First-principles data

Task: estimate the HSE06 on r2SCAN geometries result for a Ga atom (bonded to 4 O; 3.03 Å from the defect) at interstitial H (charge +1; as a hydroxyl; nearest metals Ga at 2.3 Å, In at 2.5 Å, Ga at 2.5 Å, Zn at 2.6 Å and Ga at 2.7 Å) in amorphous phase of InGaZnO4 (270 K/ps quench) (remark: such values missed their lab check; a learned potential made the glass).
Answer: ⁷¹Ga quadrupolar coupling constant C_Q -26.2 MHz